Calculations on one CH4 molecule in amorphous phase of Si₄O₅N₂ (at the minimum-energy site of one simulation cell, centre 3.24 Å from the closest atom of the guest-free glass, closest contact H···O = 2.46 Å) with rev-vdW-DF2 on r2SCAN+rVV10 geometries (remark: not checked against measurements; a learned potential made the glass) yield an insertion energy (from the gas phase, negative when bound) of -0.26 eV.
Calculations on O-site As (As_O) in Dy₂O₃ (dysprosium(III) oxide) (Ia3̄) with DFT-r2SCAN yield a minimum As–Dy interatomic distance in charge state -1 of 2.54 angstrom and an As off-site displacement, q = -1 of 0.68 angstrom.
Calculations on an O atom (bonded to 2 Ga and 2 Zn; 2.81 Å from the defect) at an O vacancy (charge +2; the missing O was bonded to 1 In and 2 Ga; nearest metals Ga at 2.6 Å, In at 2.7 Å, Ga at 2.8 Å, Zn at 3.3 Å and Ga at 3.3 Å) in amorphous In-Ga-Zn oxide (In:Ga:Zn = 2:1:2) with DFT-r2SCAN (remark: not checked against measurements; a learned potential made the glass; without the cell's charged background, about 0.2 eV higher per unit of positive charge; with the core hole its sign may differ) yield an initial-state O 1s core-level shift (CLS) from the mean O binding energy in the defect-free film of 0.27 eV and an initial-state chemical shift of the O 1s XPS binding energy from the same atom's defect-free value of 0.11 eV.
Calculations on a 5-layer stack of MoS2 in AbA BcB CbC BaB AbA stacking (stacking listed bottom to top, anions in uppercase) with DFT (LDA) (remark: not checked against measurements) yield an interlayer spacing between layers 1 and 2 from the bottom (nearest atomic planes) of 2.894 angstrom, an interlayer spacing between layers 2 and 3 from the bottom (nearest atomic planes) of 2.928 angstrom, an interlayer spacing between layers 3 and 4 from the bottom (nearest atomic planes) of 2.898 angstrom and an interlayer spacing between layers 4 and 5 from the bottom (nearest atomic planes) of 2.925 angstrom.
Calculations on rs-GaN with 4.17 cation% Nd (fully relaxed, single Ga₄₆Nd₂N₄₈ SQS) with HSE06 on r2SCAN+rVV10 geometries (remark: this method missed its lab check; 4f levels left out) yield a calculated bandgap (counting any defect levels) of 1.72 eV.
Calculations on O on Si's site in diamond cubic Si (Fd-3m) (charge -1, 1 unpaired electron, O relaxed off the site, like an interstitial beside a vacancy, no free-carrier scattering, 1e20 defects/cm³) with HSE06 (partly with r2SCAN force constants) + T-matrix and Boltzmann transport (remark: the same calculation in r2SCAN missed its lab check on dopants that give free carriers; leaves out scattering by the defect's spin or reorientation; from a small supercell, whose images affect the defect strongly) yield a mean phonon-defect scattering rate at 1 THz (mass perturbation only) of 0.0047 ns⁻¹, a mean phonon-defect scattering rate at 1.5 THz (mass perturbation only) of 0.025 ns⁻¹, a mean phonon-defect scattering rate at 2 THz (mass perturbation only) of 0.083 ns⁻¹, a mean phonon-defect scattering rate at 3 THz (mass perturbation only) of 0.57 ns⁻¹, a mean phonon-defect scattering rate at 4 THz (mass perturbation only) of 3.6 ns⁻¹ and a mean phonon-defect scattering rate at 6 THz (mass perturbation only) of 12 ns⁻¹.
With transition-state theory on r2SCAN+rVV10, we obtain for the etch step SF6(g) → F (on 1 Al) + SF5 (on 2 Ru), where the SF5 is held only through its F, with no bond from its S to the surface (SF6 breaking its S-F bond) on bare RuAl(110) (1.00 nm² cell) (remark: not checked against measurements; r2SCAN+rVV10's magnetism here may be an artefact) a log10 of the rate in s⁻¹ at which a free site reacts over the barrier with the gas at 1 Torr, 25 °C of 3.7, a log10 of the rate in s⁻¹ at which a free site reacts over the barrier with the gas at 1 Torr, 250 °C of 3.8, a log10 of the rate in s⁻¹ at which a free site reacts over the barrier with the gas at 1 Torr, 600 °C of 4.1, a log10 k (k in s⁻¹) at 25 °C, starting from the adsorbed state of 9.6 and a log10 k (k in s⁻¹) at 250 °C, starting from the adsorbed state of 11.3.
With r2SCAN-D4//ωB97X-D3(BJ), we obtain for electron-impact dissociative attachment of ScCl₃(AsH₃) gas forming ScCl₂(AsH₃) and Cl⁻ (remark: not checked against measurements) a thermodynamic energy threshold E_thr at 0 K of 1.75 eV.
With DFT-HSE06, we obtain for an O vacancy filled by one H in amorphous In-Ga-Zn oxide, In:Ga:Zn atomic ratio 1:4:1 (Fermi level at the CBM, ½O₂ and ½H₂ as reference states, averaged over 3 sites with 2 Ga and 1 Zn as nearest neighbors) (remark: a learned potential made the glass; not checked against measurements; some of its traps are shallow in r2SCAN, and may ionise in a larger cell) a ΔE_f (charge -1) of 4.59 eV.
Calculations on an isolated pair of neutral Mg and Br atoms (lowest electronic state found, spin-unrestricted) with scalar-relativistic r2SCAN yield a spin-squared expectation value ⟨S²⟩ at 2 Å of 0.75 and a spin-squared expectation value ⟨S²⟩ at 2.2 Å of 0.75.
Calculations on a Ga atom (neighbours O at 1.81, 1.86, 1.87 and 1.89 Å; nearest metal Ga at 3.09 Å; 5.15 Å from the defect) at an O vacancy holding one H (charge 0; as H on metal; the missing O was bonded to 2 Ga and 1 Zn; nearest metals Ga at 1.6 Å, Ga at 1.8 Å, Zn at 2.2 Å, Ga at 2.9 Å and Ga at 3.1 Å) in amorphous Ga-Zn-O with Ga:Zn = 5:1 with LAK on r2SCAN geometries (remark: a learned potential made the glass; it may ionize in a larger cell; this form is never the stable one in HSE06) yield a s-channel spin population in the atom's projector augmented-wave sphere of 0.008 electrons, a p component of the local spin magnetization in the PAW sphere of 0.003 electrons and a d component of the site-projected spin magnetisation (PAW sphere) of 0.001 electrons.
With optB88-vdW//rev-vdW-DF2, we obtain for Mo((CH₃)₃CN)(ads) on Mo(111) (remark: the same calculation in rev-vdW-DF2 missed its lab check) a formation energy referenced to solid Mo and gas-phase CH₄, NH₃ and H₂ of 1.28 eV.
Calculations on Se-site Cl (Cl_Se) in hexagonal cadmium(II) selenide with r2SCAN+rVV10 with HSE06 band edges (remark: this method missed its lab check) yield a highest stable charge q of 1 e and a lower end of the stable charge-state range of 0.00 e.
Calculations on C-site Ge (Ge_C) in 4H-carborundum (P6₃mc) (4H, C(h) site, charge state +2, 2 unpaired electrons, free-carrier scattering neglected, defect concentration 1×10²⁰ cm⁻³) with r2SCAN + T-matrix and Boltzmann transport (remark: this method missed its lab check on dopants that give free carriers; the defect's scattering is probably a little low; leaves out scattering by the defect's spin or reorientation; rough, as its electronic state depends on the k-points; the force constants are rough; sensitive to a small gap between the defect's levels) yield an average phonon-defect scattering rate at 2 THz of 1.8 ns⁻¹, an average phonon-defect scattering rate at 3 THz of 15 ns⁻¹, an average phonon-defect scattering rate at 4 THz of 170 ns⁻¹, an average phonon-defect scattering rate at 6 THz of 260 ns⁻¹, an average phonon-defect scattering rate at 8 THz of 200 ns⁻¹ and an average phonon-defect scattering rate at 12 THz of 140 ns⁻¹.
Calculations on a chlorine atom occupying an aluminum lattice site in Mo3Al (Pm-3n) with LAK + defect scattering theory (remark: not checked against measurements) yield a dilute-limit defect resistivity per at.% of 20.2 μΩ cm per at.%.
Calculations on the reaction Ru(dmbd)(CO)3 → Ru(dmbd)(CO)3* (between the inhibitors; Ru(dmbd)(CO)3 = tricarbonyl(2,3-dimethylbutadiene)ruthenium) at a full inhibitor layer of aniline (bound by aniline → C6H6N* + ½ H2; 1.9 per nm²) on pristine Ru(0001) (1.57 nm² surface unit cell, gas-phase pressure of 10 Pa) with transition-state theory on optB88-vdW//r2SCAN+rVV10 (remark: not checked against measurements; from a constrained structure, not a true saddle; the top may be a constrained point on the way into the layer; with estimated vibrations) yield a decadic logarithm of the rate coefficient in s⁻¹ for reaction out of the adsorbed state at 250 °C of 7.6.
Calculations on SiF₃I* on Si-terminated PtSi(011) (setting with b < a < c) with rev-vdW-DF2 yield a vibrational zero-point energy change accompanying adsorption of 0.02 eV, a Bader charge on the adsorbate (net) of -0.03 e, a work-function difference between the surface with and without the adsorbate, one adsorbate per 1.58 nm² of -0.02 eV and a top harmonic vibrational frequency of the adsorbed species of 945 cm^-1.
Calculations on Sn on In's site next to Zn on Ga's site in InGaZnO4 (P2/m) (Ga and Zn ordered in rows, charge 0, on the In site with 6 O at 2.17 to 2.23 Å) with DFT-r2SCAN yield a Bader atomic charge at a single Ga site (distance to defect centre: 3.8 Å) of 1.92 e, a Bader atomic charge at a single O site (distance to defect centre: 3.8 Å) of -1.30 e, a Bader atomic charge at a single O site (distance to defect centre: 4.0 Å) of -1.30 e, a Bader atomic charge at a single Ga site (distance to defect centre: 4.1 Å) of 1.93 e and an average net Bader charge of 2 zinc atoms at a distance of 4.8 Å from the defect centre of 1.34 e.
Calculations on Hf-site Ir (Ir_Hf) in monoclinic hafnium dioxide (μ_tot(q = -2) = 1 μB, μ_tot(q = -3) = 0 μB) with DFT-r2SCAN (remark: one charge is never the lowest (negative U); such values missed their lab check) yield a reorganization energy in charge state -2, from the optimized geometry of charge state -3 of 0.83 eV, a Huang–Rhys factor on the q = -2 potential energy surface, starting from the q = -3 structure of 25, an accepting-mode phonon energy ħΩ for charge state -2, along the -2/-3 configuration coordinate of 25 meV, a reorganization energy in charge state -3, from the optimized geometry of charge state -2 of 0.88 eV, a Huang–Rhys factor on the q = -3 potential energy surface, starting from the q = -2 structure of 24 and an accepting-mode phonon energy ħΩ for charge state -3, along the -2/-3 configuration coordinate of 29 meV.
With r2SCAN+rVV10, we obtain for a vacuum-separated ZrO₂ (010) slab containing 4 cation planes and constructed from the non-centrosymmetric orthorhombic structure (space group Pca2_1) (bulk P ∥ c, clean slab) (remark: the same calculation in HSE06 missed its lab check; the k-mesh can miss a band edge) an IE from the bulk valence band edge (two-face mean) of 7.63 eV.
With detailed balance with unit sticking on RPBE//rev-vdW-DF2, we obtain for H₂O on Ni-terminated δ-Ni₂Si(100), axes b < a < c (remark: the same calculation in rev-vdW-DF2 missed its lab check on binding energies) a base-10 logarithm of the desorption rate constant in s⁻¹ at 200 °C of 12.0, a base-10 logarithm of the desorption rate constant in s⁻¹ at 300 °C of 12.4 and a base-10 logarithm of the desorption rate constant in s⁻¹ at 400 °C of 12.7.
Calculations on the Na interstitial (Naᵢ) in diamond (carbon) (net charge +1 e) with DFT-PBEsol (remark: from a small supercell, whose images affect the defect strongly) yield a Na-C bond length (4 nearest C atoms) of 1.72 angstrom, a stretching force constant between sodium and each of its 4 nearest carbon atoms of 27.9 eV/Å², a sodium–carbon separation for the 5th to 10th closest neighbouring carbon atoms of 1.90 angstrom and a radial spring constant between sodium and the 5th to 10th closest carbon atoms of 15.0 eV/Å².
Calculations on adsorbed SiH₃I on Si-terminated CoSi₂(111) with optB88-vdW//rev-vdW-DF2 (remark: the same calculation in rev-vdW-DF2 missed its lab check on binding energies) yield a harmonic free energy of adsorption at 10 Pa and 200 °C of 0.69 eV, a harmonic free energy of adsorption at 10 Pa and 300 °C of 0.92 eV and a harmonic free energy of adsorption at 10 Pa and 400 °C of 1.14 eV.
Calculations on gaseous As(SH)2 (name: bis(sulfanyl)arsenic) with ωB97X-D3(BJ) yield a zero-point energy correction of 0.525 eV, a lowest vibrational frequency in the harmonic approximation of 150 cm^-1 and a maximum harmonic wavenumber ν̃_max of 2750 cm^-1.
Calculations on rock salt AlN with Mg on 16.7% of the cation sites and Ta on 8.33% of the cation sites (stress-free, one quasi-random Al36Mg8Ta4N48 cell) with r2SCAN+rVV10 (remark: this method missed its lab check) yield an energy relative to the wurtzite-type (B4) structure of 183.2 meV per formula unit.
With DFT-HSE06, we obtain for (Ca, Zr)-codoped w-AlN with Ca on 4.17% and Zr on 4.17% of cation sites (fully relaxed, single Al₄₄Ca₂Zr₂N₄₈ SQS) an ε_11^S (static, ⊥ c) of 8.25 and a clamped static relative permittivity along the c axis of 10.28.
With DFT-r2SCAN, we obtain for the (111) intrinsic stacking fault in BN (boron nitride) (F4̄3m) (biaxially stretched by 2% in the plane) an expansion normal to the fault plane of 0.041 angstrom and a potential energy offset for electrons across the fault, cation-face side minus anion-face side of 0.110 eV.
With r2SCAN+rVV10, we obtain for a free-standing (0001) film of 6 cation layers cut from layered hexagonal (P63/mmc) ZnO (bare slab, Miller indices for a 3.4 × 3.4 × 4.4 Å cell) (remark: not checked against measurements) a mean surface M–(μ_4-O) bond distance of 2.04 angstrom and an average Bader charge on surface O atoms bonded to 4 cations of -1.26 e.
Calculations on a Si dangling bond (backed by three Si, a centre of the Pb family) near the interface of SiO₂ on strained Si₀.₇₅Ge₀.₂₅(110), lattice-matched in-plane to Si (distance from interface 1 into the Si₀.₇₅Ge₀.₂₅: 1.0 Å) with HISS (remark: one site in one model; the same calculation in HSE06 failed its lab check on Si and SiC) yield a (0/-1) charge transition level above the VBM of Si₀.₇₅Ge₀.₂₅ of 0.97 eV.
Calculations on the reaction between adsorbed Ti(N(CH₃)₂)(NH₂) and adsorbed atomic hydrogen giving adsorbed Ti(NH₂) and HN(CH₃)₂ on the (100) surface of TiN terminated by nitrogen and titanium with RPBE//rev-vdW-DF2 (remark: this method puts whole depositions too far uphill) yield a reaction energy at infinite separation of the adsorbed species of 0.98 eV.
Calculations on the embedded four-layer slab with hexagonal stacking on (111) in Rh (metallic rhodium) (Fm3̄m) (for the pair of bounding faces) with RPBE on r2SCAN geometries (remark: not checked against measurements) yield a fault energy per unit area of 401 mJ/m².
With ωB97M-V//PBE0-D3(BJ), we obtain for the gas-phase reaction GaMe2F → GaMe2 + F (remark: not checked against measurements) a bond dissociation enthalpy (BDE) at 298 K of 564.4 kJ mol⁻¹, a Gibbs free energy of reaction at 298 K and 1 bar of 525 kJ mol⁻¹, a Gibbs free energy of reaction at 500 K and 1 bar of 497 kJ mol⁻¹ and a Gibbs free energy of reaction at 700 K and 1 bar of 470 kJ mol⁻¹.